First-principles data

With DFT (r2SCAN), we obtain for CaMg6La (P-6m2) a crystal density of 2.463 g cm⁻³, an avg. NN distance rNN of 3.270 Å, an a-axis lattice constant of 6.933 Å, a unit cell dimension c of 5.261 Å and an average La-site bond length (12 nearest neighbors) of 3.419 Å.
With DFT (r2SCAN), we obtain for Sr2Bi2S5 (C2/m) a crystal density of 4.861 g cm⁻³, an avg. NN distance rNN of 2.811 Å, an a-axis lattice constant of 14.31 Å, a unit-cell parameter b of 5.258 Å, a unit cell dimension c of 8.438 Å and a conventional-cell β of 125.8 °.